Computed values

At the DFT (r2SCAN) level, the (0 1 1) face of InOF (Fddd) (top layer a half layer of F, then O) shows an out-of-plane displacement of outer fluorine atoms (positive away from the slab centre) of -0.24 Å. At the DFT (r2SCAN) level, the (0 1 0) face of ScGa₂ (Cmmm) (top layer Ga, then Sc) shows an out-of-plane displacement of outer gallium atoms (positive away from the slab centre) of -0.16 Å. According to DFT (r2SCAN), the (0 1 1̄) face of ordered NiGe₀.₁₂₅Si₀.₈₇₅ (P1̄) (top layer Ni, then Si, Si and Ni) has an out-of-plane displacement of outer nickel atoms (positive away from the slab centre) of -0.40 Å. According to DFT (r2SCAN), the (0 1 1) face of IrIn₃ (Pnma) (top layer In, then Ir) has an out-of-plane displacement of outer indium atoms (positive away from the slab centre) of 0.14 Å. At the r²SCAN+rVV10 level, the (1 1 0) face of Ba₂HfS₄ (I4/mmm) (top layer a half layer of S, then Ba₂HfS₂) shows an out-of-plane displacement of outer sulfur atoms (positive away from the slab centre) of -0.24 Å. According to DFT (r2SCAN), the (1 1 0) face of A15 V₃Au (top layer a half layer of Au, then V) has an out-of-plane displacement of outer gold atoms (positive away from the slab centre) of -0.03 Å. According to DFT (r2SCAN), the (0 1 1) face of LiIrB (Fddd) (top layer a half layer of Li, then Ir) has an out-of-plane displacement of outer lithium atoms (positive away from the slab centre) of -0.06 Å. At the r²SCAN+rVV10 level, the (201) surface of Ba3LaTe4 (Cmmm) (ending in Te over Ba3LaTe2) shows an out-of-plane displacement of outer tellurium atoms (positive away from the slab centre) of -0.03 Å. According to DFT (r2SCAN), the (001) surface of YbPd2Si2 (I4/mmm) (ending in half a plane of Yb over Si) has an out-of-plane displacement of outer ytterbium atoms (positive away from the slab centre) of -0.28 Å. At the DFT (r2SCAN) level, the (101̄0) face of trigonal K₂GeF₆ (top layer K, then F) shows an out-of-plane displacement of outer potassium atoms (positive away from the slab centre) of -0.22 Å. At the DFT (r2SCAN) level, the (0 0 1) face of SrAu₂Al (Pnma) (top layer Au, then Al) shows an out-of-plane displacement of outer gold atoms (positive away from the slab centre) of -0.10 Å. According to DFT (r2SCAN), the (1 1 0) face of Sc₃RhC₄ (C2/m) (top layer C, then Sc, C and Rh) has an out-of-plane displacement of outer carbon atoms (positive away from the slab centre) of -0.36 Å. According to DFT (r2SCAN), the (101̄0) face of Y₃AgAu₂In₃ (P6̄2m) (top layer a half layer of YAgIn, then In) has an out-of-plane displacement of outer indium atoms (positive away from the slab centre) of 0.28 Å, an out-of-plane displacement of outer yttrium atoms (positive away from the slab centre) of -0.29 Å and an out-of-plane displacement of outer silver atoms (positive away from the slab centre) of -0.11 Å. At the r²SCAN+rVV10 level, the (1 1 0) face of SeO₂ (P4₂/mbc) (top layer a half layer of O, then a half layer of Se, a half layer of O, a half layer of Se, 2 O, a half layer of O and Se) shows an out-of-plane displacement of outer oxygen atoms (positive away from the slab centre) of 0.10 Å. At the r²SCAN+rVV10 level, the (0 1 1̄) face of C₂₆H₂₂Bi₂Br₆S₄ (P1̄) (top layer H, then H and Br) shows an out-of-plane displacement of outer hydrogen atoms (positive away from the slab centre) of 0.15 Å. At the r²SCAN+rVV10 level, the (110) surface of K2NaInSb2 (Cmce) (ending in K over Sb and In) shows an out-of-plane displacement of outer potassium atoms (positive away from the slab centre) of -0.05 Å.